First-principles data

Si4GeC2Sn in P3m1 | GGA-PBEsol | DOS near E_F (about ±0.4 eV): 0.152 states/eV per atom | ΔH_mix relative to Si4Ge3Sn (P3m1) and Si4C3Sn (P3m1): 103.2 meV per atom